compound; system; theory; remark; log10 of the rate coefficient for molecular desorption in s⁻¹ at 150 °C; log10 of the rate coefficient for molecular desorption in s⁻¹ at 250 °C; log10 of the rate coefficient for molecular desorption in s⁻¹ at 350 °C
SiOCH, modeled as methylated amorphous SiO2 with 2.8 Si-CH3 and 1.4 OH per nm²; "tricarbonyl(2,3-dimethylbutadiene)ruthenium adsorbed on a full inhibitor layer of acetic acid (bound by AcOH + OH* → C2H3O2* + H2O; 0.7 per nm²), in-plane cell area 1.45 nm²"; transition-state theory on optB88-vdW//r2SCAN+rVV10; "not checked against measurements; one patch of a glass that a learned potential made; the slab may have a lower form; with estimated vibrations"; 9.8; 11.5; 12.6